First-principles data

Compound, Space group, Functional, Remark, Average volume per atom [Å³/atom]
MnFe, Cmmm, DFT-r2SCAN, doubtful: it relaxed to a cell whose proportions differ from the given one's by over 8%, 13